DFT results

- amorphous SiO2 surface with an OH density of 4.1 nm⁻², tetraisopropoxohafnium adsorbed on a full inhibitor layer of bis(dimethylamino)dimethylsilane (bound by SiMe2(NMe2)2 + H* → SiC4H12N* + C2H7N; 2.1 per nm²), less one molecule per cell,, 1.45 nm² supercell: r2SCAN+rVV10 (remark: crowded by its periodic images; one patch of a glass that a learned potential made; the reference layer relaxed to a lower form; the slab has a lower form) minimum O(molecule)–H(surface) distance 1.67 angstrom, height of the precursor Hf atom above the topmost heavy atom of the undisturbed layer 0.1 angstrom, total Bader charge of the adsorbed molecule 0.04 e
- amorphous Si3N4 with 4.3 NH2 and 4.3 NH per nm², MoO2Cl2 adsorbed on a full inhibitor layer of 2,2,6,6-tetramethyl-3,5-heptanedione (enol) (bound by Hthd + NH2* → C11H19O2* + NH3; 1.7 per nm²), less one molecule per cell,, 1.16 nm² cell: r2SCAN+rVV10 (remark: one patch of a glass that a learned potential made; the reference layer relaxed to a lower form; the slab has a lower form) minimum O(molecule)–H(surface) distance 2.20 angstrom, minimum Cl(molecule)–H(surface) distance 2.36 angstrom, minimum Mo(molecule)–N(surface) distance 2.27 angstrom, height of the precursor Mo atom above the topmost heavy atom of the undisturbed layer -3.1 angstrom, total Bader charge of the adsorbed molecule -0.25 e
- amorphous Ta2O5 surface with an OH density of 4.7 nm⁻², tricarbonyl(2,3-dimethylbutadiene)ruthenium adsorbed, 1.27 nm² supercell: r2SCAN+rVV10 (remark: one patch of a glass that a learned potential made; the slab has a lower form) minimum O(molecule)–H(surface) distance 2.15 angstrom, total Bader charge of the adsorbed molecule 0.01 e
- Cu2O(100) with 5.6 bridging OH per nm² (a model of copper's native oxide), tricarbonyl(trimethylenemethane)ruthenium adsorbed, 1.43 nm² cell: r2SCAN+rVV10 minimum O(molecule)–H(surface) distance 2.21 angstrom, total Bader charge of the adsorbed molecule -0.01 e